Computed values

compound & symmetry & functional & remark & ΔH$_{mix}$ relative to Bi$_{2}$FeAlO$_{6}$ (R3) and As$_{2}$FeAlO$_{6}$ (R3) [meV per atom] \\
\hline
rhombohedral BiAsFeAlO$_{6}$ & R3 & LDA+U & doubtful: it includes the strain energy of another functional's geometry & 37.13 \\